Simulation summary

[PBEsol] AgHfNbO5 (C2/c): average distance from the Nb site to its 4 nearest neighbors = 1.848 Å
[r2SCAN] HfNbSi4C6 (Cm): average distance from the Nb site to its 4 nearest neighbors = 2.100 Å
[r2SCAN] Nb2Zr4B3C (C2): average distance from the Nb site to its 4 nearest neighbors = 2.275 Å
[r2SCAN] Ti2Nb2N3 (C2/m): average distance from the Nb site to its 4 nearest neighbors = 2.183 Å